Task: estimate the DFT-PBE result for In3Al3As2PBi3 (Cm, monoclinic).
Answer: crystal density 5.549 g cm⁻³, average nearest-neighbor distance ⟨dNN⟩ 2.567 angstrom, a-axis lattice constant 7.687 angstrom, cell length b 13.32 angstrom, unit cell dimension c 7.651 angstrom and β (conventional cell) 109.5 degrees

Q: What does DFT-PBEsol give for Ba4CdSnAs4 (Cm, monoclinic)?
A: The crystal density is 5.595 g cm⁻³, the average nearest-neighbor distance ⟨dNN⟩ is 2.905 angstrom, the a-axis lattice constant is 19.94 angstrom, the cell length b is 4.425 angstrom, the β (conventional cell) is 91.51 degrees and the mean Cd–neighbor distance (4 nearest neighbors) is 2.876 angstrom.

Q: What does DFT-PBE give for SiGe7 (P-43m, cubic)?
A: The crystal density is 4.775 g cm⁻³, the average nearest-neighbor distance ⟨dNN⟩ is 2.458 angstrom, the a-axis lattice constant is 5.714 angstrom, the mean Ge–neighbor distance (4 nearest neighbors) is 2.479 angstrom and the mean Si–neighbor distance (4 nearest neighbors) is 2.442 angstrom.

Task: estimate the PBE+D3(BJ) result for Nb3WS5Te3 (Cm).
Answer: crystal density 6.669 g cm⁻³, average nearest-neighbor distance ⟨dNN⟩ 2.518 angstrom, a-axis lattice constant 26.09 angstrom, cell length b 3.323 angstrom, unit cell dimension c 5.832 angstrom and β (conventional cell) 97.95 degrees